Formula & Symmetry & Case & Method & Remark & Result \\
\hline
Zr$_{4}$Ni$_{7}$Ge$_{6}$ & Im-3m & - & TPSS & doubtful: it includes the strain energy of another functional's geometry & ΔE$_{f}$ -0.68 eV per atom \\
FeAgO$_{4}$ & I-4 & +0.8% (100) biaxial strain & DFT (PBEsol) & - & cell volume per atom 14.5 Å³/atom \\